DFT results

Formula	Symmetry	Theory	Highest HSE06 phonon frequency [1/cm]	Average force constant of iron (HSE06) [N/m]
2H-AgFeO2	P63/mmc	harmonic phonons in HSE06 (as a correction to r²SCAN's, with PBEsol+U's Born charges)	676	216.4